[PBE] cubic SrTiO3 [Pm-3m, #221]: lowest optical phonon at the zone centre (negative if imaginary) = -135.1 cm⁻¹, mean electronic relative permittivity = 6.355 [measured: electronic permittivity 5.2 (perovskite)]